KRbLiHgF6 (F-43m) by DFT (r2SCAN) → volume 15 Å³/atom
SrAg2InGa (Imm2), (010) surface, 6.7 Å film by DFT (r2SCAN) → D(E) averaged from about 0.2 eV below to about 0.2 eV above EF 0.429 states/eV per atom
SnPbSSe (P2/m), neutral Pb self-interstitial (Pb_i), vs. pure elements, 32 atoms/cell by LAK (remark: doubtful: it includes the strain energy of another functional's geometry) → ΔEf 3.0 eV
AlCs6Sb3 (P21/m) by DFT (r2SCAN) → theoretical lowest direct bandgap 1.090 eV